DFT results

beta-trisilicon tetranitride, mercury-for-silicon substitution, charge 0, spin 1, about Cs symmetry, nucleus: Si with 4 N at 1.71 to 1.74 Å, 4.19 Å from the atom with the most spin, mean of 2 alike by r2SCAN on HSE06 geometries (remark: the isotropic part lacks core polarization) → ²⁹Si a_iso 10.9 MHz, b(²⁹Si) (A∥ = a + 2b) -0.23 MHz
the aqueous oxidation of the Si-P bond of SiH2(OH)-PH2 (a cluster model of phosphorus-doped silicon) by H2O2 with HCl, 3 further explicit waters, etchant at 1 mol/L, its parts already together, a second alternative to the lowest path found, multistep oxidation by ωB97M-V/SMD//B3LYP-D4 (remark: this method missed its lab check; probably too high, as this functional overestimates saddles with a long O-O bond) → maximum Gibbs energy rise from the reactants or any minimum to a later transition state at 25 °C 104.3 kJ mol⁻¹
amorphous In-Ga-Zn oxide (In:Ga:Zn = 2:1:3), In atom (bonded to 5 O; to 6 O without the defect; 2.42 Å from the defect) at an O vacancy (charge 0; the missing O was bonded to 3 In and 1 Zn; nearest metals In at 1.9 Å, Zn at 2.3 Å, In at 2.4 Å, In at 2.5 Å and Zn at 2.8 Å) by r2SCAN (remark: such values missed their lab check, which had only other elements; a learned potential made the glass; it may ionize in a larger cell) → QCC C_Q for In-115 173 MHz, EFG asymmetry parameter η 0.62
V_O–2H complex near the interface of a-La2O3 on a-SiO2, within non-crystalline SiO2, 1.6 Å from interface no. 1 by r2SCAN (remark: one site in one model; the passivant doesn't stay bonded at the defect; the defect moves or rebonds away from this site; its depth differs with its charge; this method missed its lab check) → O-H bond length, charge state +4 0.987 Å, harmonic O-H bond-stretching frequency, q = +4 3273 cm⁻¹, O-H stretch wavenumber with anharmonic correction, charge +4 2972 cm⁻¹, harmonic ω(O-D) at charge state +4 2383 cm⁻¹, anharmonic O-D stretch wavenumber at charge state +4 2224 cm⁻¹
wolfram (#229), substrate-free layer, 1.12 nm thick, parallel to the (110) plane, slab of 5 atomic layers, ordered O adlayer (7 atoms/nm²) on the top surface by r2SCAN → separation of atomic planes 1 and 2 from the top after relaxation 2.200 Å, separation of atomic planes 2 and 3 from the top after relaxation 2.251 Å, separation of atomic planes 3 and 4 from the top after relaxation 2.251 Å
NbC (Fm-3m) by PBEsol → unit-cell parameter a 4.451 Å [measured: a = 4.47 Å (fcc, 298 K)]
monoclinic hafnium(IV) oxide (#14), lithium interstitial next to a lutetium-for-hafnium substitution, charge +1, spin 1/2, about C1 symmetry, nucleus: O with 3 Hf at 2.05 to 2.15 Å, 2.7 Å from the atom with the most spin by r2SCAN on HSE06 geometries → ¹⁷O nuclear quadrupole coupling e²Qq/h 0.81 MHz, local spin population from Voronoi analysis 0.059 electrons
amorphous In-Ga-Zn oxide (In:Ga:Zn = 1:1:4), O atom (bonded to 4 Zn; 3.09 Å from the defect) at interstitial H (charge -1; as H on metal; nearest metals Zn at 1.9 Å, In at 1.9 Å, Zn at 2.2 Å, Zn at 2.5 Å and Zn at 3.2 Å) by r2SCAN (remark: such values missed their lab check; a learned potential made the glass; usually not the lowest form at this charge; includes a lasting rearrangement of the glass) → ¹⁷O quadrupolar coupling constant C_Q -2.80 MHz, EFG asymmetry parameter η 0.42